Computed values

With PBEsol, we obtain for a (100) film of TiNbO4 (about 10 Å thick ({110} on the underlying tetragonal axes), with S for the outermost O) (remark: doubtful) a work function φ of 5.37 eV.

With r²SCAN+rVV10, we obtain for InBGaAl₂P₅ in R3m, #160 (remark: doubtful: it includes the strain energy of another functional's geometry) an excess enthalpy over a mechanical mixture of R3m In₂GaAl₂P₅ and R3m B₂GaAl₂P₅ of 61.62 meV atom⁻¹.

Calculations on a sheet of Al₃In₂ScS₃Te₆ with PBE (remark: doubtful: the cell and its end members may not have kept one structure) yield an E_mix (reference: InAlSTe₂ and ScAlSTe₂ sheets of the same type) of 9.677 meV atom⁻¹.

Calculations on a sheet of BiSbTe3 in C2/m (1 layer) with r²SCAN+D3(BJ) yield a cleavage energy Ecl of 0.32 J/m².

Calculations on a sheet of WMoS3Se in Pm (1 layer) with HSE06@PBE (remark: doubtful) yield a conduction band minimum below the vacuum level of 3.68 eV.

Calculations on Pb₂CGe in R3m, #160 with r²SCAN+SOC yield a density of states within about 0.2 eV of the Fermi energy of 0.378 states/eV per atom and a ⟨vF⟩ of 8.358 10⁵ m/s.

With r²SCAN+SOC, we obtain for RuHfTi₄C₂N₄ in C2, #5 (remark: doubtful) a density of states within about 0.4 eV of the Fermi energy of 0.510 states/eV per atom.

With PBEsol, we obtain for the (100) surface of Si2CN4 in Aea2 (8.3 Å film) a ⟨dNN⟩ of 1.478 Å, a geometric slab thickness excluding atomic radii of 6.790 Å and a shortest interatomic distance of 1.199 Å.

With SevenNet-l3i5 (machine-learned potential), we obtain for the SnSi₅C₆ (101̄0) surface in P31m, #157 (9.5 Å film) a surface energy of 2.41 J/m².

With r²SCAN+rVV10, we obtain for the PdFeSi₄ (112̄0) surface in R3̄m, #166 (5.6 Å film) a work function φ of 4.93 eV.

Calculations on the (11-20) surface of InAlN2 in P3m1 (8.3 Å film) with HSE06@PBE yield a theoretical direct gap Eg,dir of 2.110 eV. In experiments on Al0.5In0.5N (alloy, wurtzite, P63mc), the optical gap is 2.56 eV (film, sputtered on sapphire, degenerate n-type 10^20-10^21 cm-3, Burstein-Moss shifted).

Calculations on Ti5SnN6 in C2/m with PBE yield an a-axis lattice constant of 15.86 Å, a unit cell dimension b of 3.050 Å and a cell length c of 5.396 Å.

With PET-OMAD-S (machine-learned potential), we obtain for the (001) surface plane of HfP (hafnium phosphide) in Fm3̄m, #225 (15.7 Å film) a surface energy of 0.79 J/m².

Calculations on AlMn₃ in Fm3̄m, #225 with LDA (remark: not the ground state; doubtful: the run may have ended in a false, metastable or unconverged electronic or spin state) yield a density of states within about 0.2 eV of the Fermi energy of 1.540 states/eV per atom, a ⟨vF⟩ of 1.727 10⁵ m/s, a spin polarization near the Fermi level of 24.46 % and a highest spin magnetic moment among all atomic sites of 0.623 Bohr magnetons.

Calculations on the (001) surface of Co2Ni3 in Immm (6.1 Å film) with PBEsol yield a surface energy of 2.92 J/m².

With PBE, we obtain for a P dopant on an O site (PO) in Na₃SbO₃ in I4̄3m, #217 (1 in 12) a M_tot per cell of 1 Bohr magnetons and a highest spin magnetic moment among all atomic sites of 0.202 Bohr magnetons.